Ta<sub>2</sub>Al<sub>3</sub> (space group C2/m, No. 12); r²SCAN+SOC; formation energy: -0.3 eV per atom; vs expt.: Ta2Al3 (phase not stated): formation enthalpy -94.6 kJ/mol (298 K, Knudsen effusion mass spectrometry)
MgPdCuGa (space group F-43m, No. 216); HSE06; formation energy: -0.5 eV per atom
ScWO4 (space group Cmmm); HSE06; formation energy: -2.7 eV per atom
calcium zirconium oxide (space group R-3c, No. 167); MACE-MPA-0 (machine-learned potential); formation energy: -3.4 eV per atom; vs expt.: CaZrO3 (Pnma): formation enthalpy -1765.2 kJ/mol (298 K)
LaRuZnB<sub>2</sub> (space group I-4m2, No. 119); LDA; formation energy: -0.1 eV per atom
Pb<sub>2</sub>GeSn (space group P3m1, No. 156); vdW-DF-cx (remark: doubtful: it includes the strain energy of another functional's geometry); formation energy: 0.3 eV per atom
Mg<sub>2</sub>ScPd<sub>3</sub> (space group P4/mmm, No. 123); HSE06 (remark: doubtful: it includes the strain energy of another functional's geometry); formation energy: -0.9 eV per atom
Ge<sub>6</sub>SiO<sub>8</sub> (space group F-43m, No. 216); PBEsol; formation energy: -1.5 eV per atom